DFT results

According to HSE, the Mn-Au pair (Mn_i–Au_Si) in diamond cubic Si (charge +1, spin 3/2, about C3v symmetry) (remark: may be spin-contaminated; sensitive to the k-mesh) has a N↑ − N↓ summed over all Au atoms of -0.26 electrons, a N↑ − N↓ summed over all Mn atoms of 4.10 electrons and a N↑ − N↓ summed over all Si atoms of -0.84 electrons.